Formula	System	Functional	Remark	Shortest bond from adsorbate N to surface Mo [Å]	N-N bond length within the adsorbate [Å]	N-O bond length within the adsorbate [Å]
N2O adsorbed on Mo(110) already carrying 4.5 N(CH3)2 adsorbates per square nanometre	lateral cell area: 1.12 nm²	rev-vdW-DF2	an adsorbed state may be short-lived; it may split as it lands	2.06	1.43	1.26